{"formula": "NbMo3C2N2", "sg": "P-6m2", "case": "neutral vacant C site (VC), 32-atom supercell, referenced to the pure elements", "xc": "GGA-PBEsol", "E_f [eV]": 1.88}